DFT results

r²SCAN+D3(BJ) predicts that VInO$_4$ in I4$_1$/a, tetragonal (constrained to the ScVO$_4$ lattice) has a wavenumber of the lowest-lying optical phonon at the Brillouin zone centre (negative if imaginary) of 144.7 1/cm, a one-third of the trace of the high-frequency dielectric tensor of 5.368, an isotropically averaged refractive index n(λ → ∞) of 2.317 and a birefringence (n$_e$ − n$_o$) of -0.121.

r²SCAN gives Ga$_3$AlP$_3$Sb in P3m1, trigonal a wavenumber of the lowest-lying optical phonon at the Brillouin zone centre (negative if imaginary) of 46.39 1/cm, a Tr(κ$_L$)/3 at 300 K of 24.96 W/(m K), a lattice thermal conductivity perpendicular to the c axis at 300 K of 30.61 W/(m K) and a Tr(κ$_L$)/3 at 300 K with zero isotopic mass variance of 25.58 W/(m K).

DFT-LDA gives NbGe$_2$ in I4/mmm, tetragonal a wavenumber of the lowest-lying optical phonon at the Brillouin zone centre (negative if imaginary) of 165.2 1/cm.

r²SCAN predicts that Au$_4$Pt in I4/m, tetragonal (biaxially strained by +0.75% in the (100) plane) has a wavenumber of the lowest-lying optical phonon at the Brillouin zone centre (negative if imaginary) of 74.10 1/cm.